optB88-vdW run on gold copper silicide (AuCuSi) (F-43m, no. 216) finished: density of states within about 0.2 eV of the Fermi level = 0.363 states/eV per atom, mean Fermi velocity = 11.11 10⁵ m/s
HSE12s run on intermetallic TaIr (Cmmm, no. 65), using the VIr cell parameters finished: density of states within about 0.2 eV of the Fermi level = 0.407 states/eV per atom, mean Fermi velocity = 4.566 10⁵ m/s
mTASK run on intermetallic Fe2CoPtNi2 (P4mm, no. 99), -1.6% (110) biaxial strain finished: density of states within about 0.2 eV of the Fermi level = 0.762 states/eV per atom, spin polarisation near the Fermi level = -66.40 %, largest spin moment on one atom = 3.223 μB
HSE12s run on intermetallic Y2ZnAl (P4/mmm, no. 123) finished: density of states within about 0.2 eV of the Fermi level = 0.493 states/eV per atom, mean Fermi velocity = 4.588 10⁵ m/s, shear modulus (Hill average) = 44.90 GPa, Young's modulus (Hill average) = 109.0 GPa, elastic constant C11 = 96.34 GPa, elastic constant C12 = 43.99 GPa